{"compound": "product complex of the gas-phase ligand exchange Sc(MeCp)3 + AlH3 → ScH(MeCp)2 + AlH2(MeCp)", "system": "multiplicity = 1", "method": "r2SCAN-D4//ωB97X-D3(BJ)", "remark": "not checked against measurements", "H(298 K) − ΣH(free reactants, 298 K) [kJ/mol]": -152.1}
{"compound": "intermediate of the gas-phase reaction SiCl3(CH2CH2CH3) + Si(NH2)4 → SiCl2(NH2)(CH2CH2CH3) + SiCl(NH2)3", "system": "singlet, whose only reacting bonds are the old Si-N and the new Si-N, off the path; second reactant: a molecular model of an amino group; surface modeled: silicon nitride", "method": "r2SCAN-D4//ωB97X-D3(BJ)", "remark": "not checked against measurements", "H(298 K) − ΣH(free reactants, 298 K) [kJ/mol]": -5.7}
{"compound": "intermediate of the gas-phase ligand exchange NbCl5 + Al(N(CH3)2)3 → Nb(N(CH3)2)Cl4 + Al(N(CH3)2)2Cl", "system": "singlet state, old and new bonds both present", "method": "ωB97M-V//ωB97X-D3(BJ)", "remark": "not checked against measurements", "H(298 K) − ΣH(free reactants, 298 K) [kJ/mol]": -147.7}
{"compound": "product complex (PC) for the ligand exchange MoO2Cl2(g) + Zn(C2H5)2(g) → MoO2(C2H5)Cl(g) + Zn(C2H5)Cl(g)", "system": "multiplicity = 1", "method": "PBE0-D3(BJ)//ωB97X-D3(BJ)", "remark": "not checked against measurements", "H(298 K) − ΣH(free reactants, 298 K) [kJ/mol]": -99.9}